With r²SCAN+rVV10, we obtain for acetylacetone (enol) adsorbed on fluorinated MgO(111), with 13.1 bridging F per nm² (intact molecule, surface coverage 1.09 nm^-2) a shortest non-bonded adsorbate O to surface Mg distance of 3.55 Å.